diamond cubic Si (Fd-3m), Se on Si's site next to a vacancy of Si, charge 0, spin 1, about C3v symmetry, nucleus: Se with 3 Si at 2.43 Å, part of the defect, 3.71 Å from the atom with the most spin by HSE06 hybrid DFT (remark: the ground state is unsure) → net spin within the atom's Voronoi cell 0.020 electrons, s-projected spin magnetization within the atom's PAW sphere -0.002 electrons, p-projected spin magnetization within the atom's PAW sphere 0.002 electrons, d contribution to the site's PAW-sphere spin magnetisation 0.002 electrons
4H-SiC (P6<sub>3</sub>mc), interstitial Ti atom (Ti<sub>i</sub>), 4H polytype, charge +1, spin 3/2, about C3v symmetry, nucleus: Si with 4 C at 1.88 to 1.89 Å, 3.68 Å from the atom with the most spin, mean of 3 alike by HSE06 hybrid DFT → net spin within the atom's Voronoi cell 0.015 electrons, s-projected spin magnetization within the atom's PAW sphere 0.001 electrons, p-projected spin magnetization within the atom's PAW sphere 0.003 electrons, d contribution to the site's PAW-sphere spin magnetisation 0.002 electrons
monoclinic HfO2 (P21/c), vacancy of O, charge -1, spin 1/2, on the O site with 4 Hf at a mean 2.20 Å, about C1 symmetry, nucleus: Hf with 6 O at 2.05 to 2.25 Å, 3.39 Å from the atom with the most spin by r2SCAN on HSE06 geometries → net spin within the atom's Voronoi cell 0.079 electrons